crystal	functional	d_min(C–Cu), adsorbate C to surface Cu [Å]	d_min(O–Cu), adsorbate O to surface Cu [Å]	d_min(N–Cu), adsorbate N to surface Cu [Å]	longest intra-adsorbate C-C bond length [Å]	C–O bond length in the adsorbate [Å]	r_max(C–N), adsorbate-internal bonds [Å]
CH₃C(N)NC(CH₂)CHO on Cu(111)	rev-vdW-DF2	2.08	2.12	1.93	1.50	1.33	1.36